{"compound": "Nb2WMoC4", "space_group": "P3m1, no. 156", "system": "(11-20) facet, 5.9 Å thick film", "method": "r2SCAN", "work function [eV]": 4.0}
{"compound": "LaAu4", "space_group": "I4/mmm, no. 139", "system": "(001) facet, 7.2 Å thick film", "method": "HISS", "work function [eV]": 3.7}
{"compound": "CoGa2", "space_group": "Cmcm, no. 63", "system": "(001) facet, 12.1 Å thick film", "method": "vdW-DF", "work function [eV]": 4.1}
{"compound": "SrIn5", "space_group": "P6/mmm, no. 191", "system": "(11-20) facet, 10.3 Å thick film", "method": "PBEsol", "work function [eV]": 3.6}